Calculated properties

| compound | symmetry | case | method | result |
|---|---|---|---|---|
| orthorhombic indium(I) bromide (InBr) | Cmcm, #63 | neutral vacancy on the bromine sublattice, supercell of 24 atoms | PBEsol | avg. 1NN radial relaxation around the defect (+ outward, − inward) -0.186 Å; largest displacement magnitude among host-lattice atoms 0.670 Å |
| monoclinic Ni₂TiHfSi₂ | Cm, #8 | - | HSE06 | calculated band-gap energy 0.95 eV |